First-principles data

At the SOGGA11 level, TiTaSi in P31m shows an electronic density of states near the Fermi level (within about 0.4 eV) of 0.800 states/eV per atom.
At the OFR2 level, a neutral C interstitial in IrPd2Zn5 in I4/mmm (32-atom cell) shows an electronic density of states near the Fermi level (within about 0.4 eV) of 0.290 states/eV per atom.